Ni3 Ti2 Zr3 [P63/mcm, hexagonal]; r2SCAN; formation energy per atom -0.33 eV per atom
Bi4 La1 Rh6 [P-6m2, hexagonal]; r2SCAN; formation energy per atom -0.27 eV per atom
Cl4 Nb1 O1 Te4 [P-1, triclinic]; r2SCAN+rVV10; formation energy per atom -1.09 eV per atom
Cu1 F6 Ge1 [P21/c, monoclinic]; r2SCAN; formation energy per atom -2.33 eV per atom
Ca1 Cd1 Cl6 Sn1 [P-31c, trigonal]; r2SCAN+rVV10; formation energy per atom -1.78 eV per atom
SrRhGe2Si [I4mm]; r2SCAN; formation energy per atom -0.59 eV per atom
Cl8 In6 Pb1 [R-3, rhombohedral]; r2SCAN+rVV10; formation energy per atom -1.04 eV per atom
Ag5 Ra2 S6 Y1 [C2/m, monoclinic]; r2SCAN; formation energy per atom -1.20 eV per atom